Calculations on a pair made of a Na-for-Mg substitution and a Mg vacancy in magnesium monoxide (charge +1, spin 2, about C2v symmetry, nucleus: Mg with 6 O at 2.00 to 2.23 Å, 4.7 Å from the atom with the most spin, mean of 2 alike) with PBEsol on HSE06 geometries yield an e²qQ/h for ²⁵Mg of 1.88 MHz and a Voronoi atomic spin population ρ of 0.005 electrons.